Calculated properties

When an O atom (bonded to 1 In, 1 Ga and 2 Zn at 1.84 to 2.57 Å) in underdense amorphous InGaZnO₄ of density 5.24 g/cm³ (defect-free, quenched sample 1) is calculated with LAK on r2SCAN geometries (remark: such values missed their lab check; a learned potential made the glass), the quadrupole coupling C_Q of ¹⁷O is 2.20 MHz.